DFT results

Within PBEsol, ceria (CeO2) [Fm-3m] is found to have a unit cell dimension a of 5.398 Å. Experimentally, it has a = 5.4 Å (fluorite, powder, X-ray diffraction). Within PBEsol, the (001) surface of CrB-type VB [Cmcm] (4.5 Å film) is found to have an electron work function of 4.23 eV. InSbSe3 [R3m] was studied in PBE+D3(BJ), where its calculated bandgap energy equals 0.36 eV. Experimentally, InSbSe3 (α, orthorhombic) has a band gap of 1.1 eV. A sheet of TiSnS4 [C2/m] (2 layers) was studied in r²SCAN, where its ionization potential equals 6.67 eV. Within PBEsol, a (100)-oriented surface of monoclinic Ta5VC6 (tantalum vanadium carbide) [C2/m, No. 12] (6.6 Å film) is found to have a DOS within ~0.2 eV of EF of 0.425 states/eV per atom. A two-dimensional crystal of 4H-stannic sulfide [P6_3mc, No. 186] (3 layers) was studied in rSCAN, where its ionization potential equals 7.03 eV. In experiments on SnS2 (P-3m1), the ionisation energy is 6.54 eV. Al3InP2As2 [P1] was studied in r²SCAN, where its direction-averaged hole mass mh (harmonic mean) equals 0.307 mₑ and its enthalpy of mixing ΔH_mix from the Cm end members In2PAs and Al2PAs equals 10.43 meV per atom. Within revPBE, trigonal GeSi3C3Sn(11-20) [P3m1, No. 156] (6.7 Å film) (remark: doubtful: it includes the strain energy of another functional's geometry) is found to have a γ_surf of 0.71 J m⁻².